Calculated properties

formula; space group; case; theory; remark; result; experiment
BaMn3O7; No. 59; -; r2SCAN; -; magnetic moment per atom 0.00 μB per atom; -
RhPt; R-3m; +1.12% shear strain between [0001] and [11-20]; PET-OMat-S (machine-learned potential); -; "elastic strain energy 0.554 meV/atom; shear stress 1.072 GPa"; -
Pt; No. 225; +1.6% (001) biaxial strain; PET-OMAD-S (machine-learned potential); -; "elastic strain energy 2.658 meV/atom; average in-plane stress (σxx + σyy)/2 (tensile > 0) 1.674 GPa"; -
Cd2PtZn; No. 123; -1.2% (001) biaxial strain; PBE; -; "electronic DOS in a window of about ±0.2 eV centered on the Fermi energy 0.341 states/eV per atom; mean carrier speed at the Fermi energy 9.748 10⁵ m/s"; -
YTaO4; No. 115; -; PBE; without LO-TO splitting; highest optical phonon frequency at Γ 641 cm⁻¹; YTaO4 (M fergusonite (monoclinic)): highest zone-centre phonon = 825 cm⁻¹ (Raman-active modes only, Raman spectroscopy)
TaTiW2; No. 10; -; PBEsol; -; "calculated density 15.38 g/cm3; average nearest-neighbour interatomic distance 2.734 Å; a-axis length 2.773 Å; b 4.475 Å; unit-cell parameter c 5.263 Å; ∠(a, c) of the conventional cell 99.67 deg"; -
stannite CuZn2GaS4; -; -; PW91; doubtful: it includes the strain energy of another functional's geometry; ΔEf -0.70 eV per atom; -
Ba2LaCu3O6; No. 123; lattice parameters set to Ba2LaAg3O6 values; PBE; doubtful; electronic DOS in a window of about ±0.4 eV centered on the Fermi energy 0.357 states/eV per atom; -